DFT results

* HCO adsorbate on Ru(0001) predosed with 1.3 hfac per square nanometre, 1.59 nm² cell, hfac: hexafluoroacetylacetonate: RPBE//rev-vdW-DF2 (remark: the same calculation in rev-vdW-DF2 missed its lab check on clean surfaces; an adsorbed state may be short-lived; the clean surface's cell may differ in width) E_ads − E_ads(clean surface), positive if weaker 0.01 eV